| Formula | System | Functional | Remark | Result |
|---|---|---|---|---|
| bare, unpassivated (0001) surface of the α polymorph of Al2O3 | surface O atom (bonded to 3 Al, and to Si of the adsorbate; 0.1 Å above the adsorbate-free surface's top heavy atom) beside the adsorbed product of the step SiMe3Cl → SiMe3* + Cl*, coverage 0.73 × 10¹⁴ cm⁻² | HSE06 ΔSCF on r2SCAN+rVV10 geometries | its lab check passed, but had no case like this; the product may have lower forms | core-level O 1s binding energy (from the vacuum level of the adsorbate-free surface, calibrated to one measured line) 536.74 eV; core-level O 1s binding-energy shift (relative to the substrate's own line) 1.50 eV |
| pristine monoclinic HfO2(001) | surface O atom (bonded to H and 2 Hf; donating an H bond to O; level with the adsorbate-free surface's top heavy atom) beside reacted MeOH (split into CH3O (on Hf) and H (on O)), coverage 0.95 × 10¹⁴ cm⁻² | r2SCAN ΔSCF on r2SCAN+rVV10 geometries | its lab check passed, but had no case like this; the surface is metastable, as it has a lower form; other products may be lower | core-level O 1s binding energy (from the vacuum level of the adsorbate-free surface, calibrated to one measured line) 537.44 eV; core-level O 1s binding-energy shift (relative to the substrate's own line) 1.39 eV; initial-state part of the O 1s shift (relative to the substrate's own line) 0.42 eV; final-state (screening) part of the O 1s shift (relative to the substrate's own line) 0.97 eV |
| pristine monoclinic ZrO2(-111) | O atom (bonded to H and C, and to Zr of the surface; donating an H bond to O) of intact adsorbed hexafluoroacetylacetone (enol), coverage 0.75 × 10¹⁴ cm⁻² | r2SCAN ΔSCF on r2SCAN+rVV10 geometries | its lab check passed, but had no case like this; at best metastable, as a reacted form is lower | core-level O 1s binding energy (from the vacuum level of the adsorbate-free surface, calibrated to one measured line) 538.38 eV; core-level O 1s binding-energy shift (relative to the substrate's own line) 3.23 eV; initial-state part of the O 1s shift (relative to the substrate's own line) 1.76 eV; final-state (screening) part of the O 1s shift (relative to the substrate's own line) 1.47 eV |
| α-cristobalite SiO2(101) with 4.9 single silanols per nm² | O atom (in C6H20HfN3O3Sn; bonded to Hf and Sn; accepting an H bond from O) of the adsorbed product of the step Sn-O-H* + Hf(NMe2)4 → Sn-O-Hf(NMe2)3* + HNMe2 (earlier: SnCl4 binds at O-H and loses Cl as HCl, then H2O replaces the grafted group's Cl with OH, releasing HCl (three times)), coverage 0.61 per nm² | PBEsol ΔSCF on r2SCAN+rVV10 geometries | its lab check passed, but had no case like this; the product may have lower forms | core-level O 1s binding energy (from the vacuum level of the adsorbate-free surface, calibrated to one measured line) 535.99 eV; core-level O 1s binding-energy shift (relative to the substrate's own line) -1.95 eV |
| Ru(0001), with a quarter layer of O in hcp hollows (2×2) | O atom (bonded to 3 Ru of the surface; one of 2 alike) of reacted O2 (split into 2 × O (on Ru)), coverage 0.99 per nm² | RPBE ΔSCF on r2SCAN+rVV10 geometries | other products may be lower | core-level O 1s binding energy (from the Fermi level, calibrated to one measured line) 530.02 eV |
| clean Si(100)-p(2×2) with buckled dimers | O atom (in OH; bonded to H, and to Si of the surface) of reacted SiMe3(OH) (split into C3H9Si (on Si) and OH (on Si)), coverage 0.85 × 10¹⁴ cm⁻² | PBEsol ΔSCF on r2SCAN+rVV10 geometries | its lab check passed, but had no case like this; other products may be lower | core-level O 1s binding energy (from the vacuum level of the adsorbate-free surface, calibrated to one measured line) 536.99 eV |
| InGaZnO4 (amorphous, bare surface) | O atom (in HO2; bonded to O, and to Zn of the surface; accepting an H bond from O) of reacted H2O2 (split into HO2 (on Zn) and H (on O)), coverage 0.86 × 10¹⁴ cm⁻² | HSE06 ΔSCF on r2SCAN+rVV10 geometries | its lab check passed, but had no case like this; one small patch, and a learned potential made the glass; other products may be lower; less sure, as electrons probably drifted into a level that the hole pulls down | core-level O 1s binding energy (from the vacuum level of the adsorbate-free surface, calibrated to one measured line) 538.34 eV; core-level O 1s binding-energy shift (relative to the substrate's own line) 2.30 eV |
| RuAl(110) (clean surface) | O atom (bonded to Ru, and to Al and 2 Ru of the surface; one of 4 alike) of intact adsorbed RuO4, coverage 1.00 × 10¹⁴ cm⁻² | PBEsol ΔSCF on r2SCAN+rVV10 geometries | its lab check passed, but had no case like this; partly dissociated, with a bond stretched by over 18%; at best metastable, as a reacted form is lower | core-level O 1s binding energy (from the Fermi level, calibrated to one measured line) 530.46 eV |